Computed values

formula; system; method; remark; stacking energy relative to AbbA BaaB [meV per unit cell]; interlayer spacing d (between the facing atomic planes) [angstrom]
bilayer of GaSe-type Ga2SSe (S-Ga-Ga-Se from the bottom) on GaS in AbbA AccA stacking; sites lettered from the bottom, anions in capitals, strained to a common lattice; optB86b-vdW; "not checked against measurements; sensitive to the choice of valence shells"; 66.50; 3.730